At the r²SCAN level, a neutral I vacancy defect in KSrBrI2 (Cmcm) (pure-element reservoirs, 30-atom supercell) shows a defect formation enthalpy ΔHf of 4.0 eV.
According to SOGGA, Co4Ni3 (P63/m) has an electronic density of states near the Fermi level (within about 0.4 eV) of 1.067 states/eV per atom, an electron spin polarization in an energy window around EF of -66.04 % and a largest on-site spin moment of 1.668 μB.
According to HISS+SOC, CsNa2H2F (010) (Immm) (11.5 Å thick) has a calculated minimum direct band gap of 4.197 eV.
At the vdW-DF level, Co4NiCu (P3m1) shows an electronic density of states near the Fermi level (within about 0.2 eV) of 0.989 states/eV per atom, an electron spin polarization in an energy window around EF of -68.61 % and a largest on-site spin moment of 1.610 μB.
At the r²SCAN level, Pd3In2As (100) (Cmc21) (5.8 Å thick) (remark: doubtful: the cells may differ in a second way, such as a distortion that only some of them made, so their differences needn't come from the stated change) shows an electronic density of states near the Fermi level (within about 0.2 eV) of 0.471 states/eV per atom.
According to vdW-DF-C09, a (101) slab of ScAgAs2 (film thickness ~11 Å, plane indexed on the ordered lattice, Cd replacing the outermost Ag atoms) has a WF of 3.0 eV.
According to rev-vdW-DF2, SrPtSb (11-20) (P-6m2) (4.5 Å thick) has a WF of 3.8 eV.
According to r²SCAN, Ti2Si (I4/mcm) has an electronic density of states near the Fermi level (within about 0.2 eV) of 0.446 states/eV per atom.
At the r²SCAN level, a neutral Zr vacancy defect (site 1 of 2) in ZrS2 (C2/m) (cell size N_atoms = 36) shows an average outward breathing displacement of the defect's nearest neighbours of 0.290 Å and a maximum host-atom displacement Δr_max of 0.981 Å.
At the r²SCAN level, a neutral Mn vacancy in Ba2IrMnO6 (Fm-3m) (40-atom cell, from the pure elements) (remark: doubtful) shows a defect formation enthalpy ΔHf of 4.7 eV.
At the HSE06 level, Cd2HgTe3 (100) (Pmn21) (6.9 Å thick) shows an average nearest-neighbor distance of 2.789 Å, an extent of the slab's atomic coordinates along the surface normal of 5.023 Å and a minimum interatomic distance of 2.768 Å.
At the r²SCAN level, a P-for-Ge substitution in Ca2GaGeAs (P21/m) (1 out of 6) shows a substitution energy of -0.4 eV.
According to OFR2, ZrNiGe (Pnma) has an electronic density of states near the Fermi level (within about 0.4 eV) of 0.469 states/eV per atom.
According to r²SCAN+D3(BJ)-ATM, a neutral Se vacancy defect (site 1 of 2) in SnSSe (R3m) (pure-element reservoirs, 24-atom supercell) (remark: doubtful: it includes the strain energy of another functional's geometry) has a defect formation enthalpy ΔHf of 1.5 eV.
According to MACE-MPA-0 (machine-learned potential), BaSrCa4O6 (C2/m) has a Hill-averaged shear modulus GH of 56.85 GPa, a Young's modulus E in the Hill approximation of 140.7 GPa, a highest Γ-point phonon frequency of the simulation cell of 467.1 1/cm, a mixing enthalpy with respect to P-3m1 SrCa2O3 and P-3m1 BaCa2O3 of 9.155 meV atom⁻¹, a Poisson's ratio (Hill) of 0.238 and a longitudinal sound speed in the polycrystalline material of 6.285 km s⁻¹.
At the vdW-DF2 level, a Sn-for-Ga substitution (9-fold site) in Hf3Co2Ga4 (P-6) (doped with 25% tin) shows an electronic density of states near the Fermi level (within about 0.4 eV) of 0.415 states/eV per atom.